* monoclinic IGZO [P2/m], W–vacancy defect pair (W_In–Vac_Ga), Ga and Zn ordered in rows, charge +2, spin 1, on the In site with 6 O at a mean 2.19 Å, about C1 symmetry, nucleus: In with 6 O at 2.11 to 2.29 Å, 4.99 Å from the atom with the most spin: PBEsol on HSE06 geometries (remark: the isotropic part lacks core polarization) isotropic hyperfine coupling constant a_iso for ¹¹⁵In -8.34 MHz, b(¹¹⁵In) (A∥ = a + 2b) 0.07 MHz
* Ta2B [I4/mcm]: r2SCAN+rVV10//rev-vdW-DF2 (remark: not checked against measurements; has imaginary modes) formation energy from the elements -0.60 eV per atom
* gas-phase ion-pair formation e⁻ + ZrCl4(NHMe2) → ZrCl3(NHMe2)⁺ + Cl⁻ + e⁻: ωB97M-V//ωB97X-D3(BJ) (remark: not checked against measurements) thermodynamic energy threshold E_thr at 0 K 7.09 eV
* Cu_Rh in Rh(110) (site depth 1.2 Å): BEEF-vdW on rescaled rev-vdW-DF2 geometries (remark: the same calculation in rev-vdW-DF2 missed its lab check on pure metals) reaction energy ΔE for host + Cu(s) → Cu-substituted host + Rh(s) 0.15 eV, ΔE_seg (this site minus the equivalent site at 5.2 Å depth) -0.09 eV